low quartz (O2Si), +3% uniaxial strain along [0001], other dimensions held; GLLB-SC; electron band mass: 0.55 m_0; vs expt.: O2Si (amorphous): electron mass = 0.5 m_e (film, tunnelling effective mass, thermally grown thin oxide, Fowler-Nordheim tunnelling)
BrCl2Na3 [No. 187]; DFT (r2SCAN); electron band mass: 0.40 m_0
27R-CSi, +2.4% biaxial strain in the (0001) plane, other dimensions held; DFT (PBEsol); electron band mass: 0.38 m_0; vs expt.: unstrained CSi (α, P63mc): electron mass = 0.6 m_e (averaged effective mass)
O6PbSrTi2 [No. 99]; PW91 (remark: doubtful); electron band mass: 0.66 m_0